DFT results

We ran optB88-vdW//r2SCAN+rVV10 on tetrakis(dimethylamido)hafnium adsorbed on a full inhibitor layer of isopropanol (bound by iPrOH → C3H7O* + ½ H2; 3.4 per nm²) on bare Cu(111) (1.48 nm² cell) (remark: not checked against measurements) and found that its E_ads of the molecule (negative = bound) is -0.83 eV.

We ran rev-vdW-DF2//r2SCAN+rVV10 on MoCl5 adsorbed on a full inhibitor layer of FC6H4NH2 (bound by FC6H4NH2 → C6H5NF* + ½ H2; 2.7 per nm²), less one molecule per cell, on clean (110) facet of W (1.48 nm² of surface per supercell) (remark: not checked against measurements) and found that its E_ads of the molecule (negative = bound) is -4.65 eV.

When tris(methylcyclopentadienyl)yttrium adsorbed on a full inhibitor layer of (dimethylamino)trimethylsilane (bound by SiMe3(NMe2) + H* → SiC3H9* + C2H7N; 2.8 per nm²), less one molecule per cell, on amorphous SiO₂ with 4.1×10¹⁴ OH/cm² (1.45 nm² of surface per supercell) is calculated with ωB97M-V//r2SCAN+rVV10 (remark: not checked against measurements; one patch of a glass that a learned potential made; the slab has a lower form), the E_ads of the molecule (negative = bound) is -1.08 eV.

When Mo(CO)6 adsorbed on surface-chlorinated (1̄11)-oriented monoclinic HfO₂ carrying 2.3 terminally bound and 6.9 bridge-bonded Cl per nm² (1.31 nm² of surface per supercell) is calculated with optB88-vdW//r2SCAN+rVV10 (remark: not checked against measurements; includes the strain of a crowded layer), the E_ads of the molecule (negative = bound) is -0.58 eV.

When MoCl5 adsorbed on a full inhibitor layer of iodoethane (bound by EtI → C2H5* + I*; 1.7 per nm²), less one molecule per cell, on pristine TiN(100) (1.78 nm² of surface per supercell) is calculated with rev-vdW-DF2//r2SCAN+rVV10 (remark: not checked against measurements; its electronic state is in doubt; the inhibitors move aside, over an unknown barrier), the E_ads of the molecule (negative = bound) is -5.44 eV.